Simulation summary

r²SCAN run on CsGeBrCl2 (space group Pna21) finished: mean atomic volume = 35.4 Å^3/atom
r²SCAN+rVV10 run on rubidium platinum phosphide Rb₂PtP₂ (space group Cmcm) finished: mean atomic volume = 28.1 Å^3/atom